Computed values

[r2SCAN] Ru5Tc2W (space group Amm2): volume = 14 Å3/atom
[r2SCAN] Ag2Ba2Te3 (space group C2/m): volume = 34 Å3/atom
[r2SCAN] TaTi7C8 (space group Fm-3m): volume = 10 Å3/atom
[HSE06+D3] Ga2ZnGeN4 (space group Pmn2_1): volume = 11 Å3/atom
[PBEsol] TiAg3 (space group P4/nmm): volume = 17 Å3/atom
[r2SCAN+rVV10] Sn8Zn3Cd4CoSb16 (space group I-4): volume = 32 Å3/atom
[r2SCAN+rVV10] Zn3HgTe4 (space group P-43m): volume = 30 Å3/atom
[r2SCAN] Cd5Ag4Ba2 (space group Fmmm): volume = 26 Å3/atom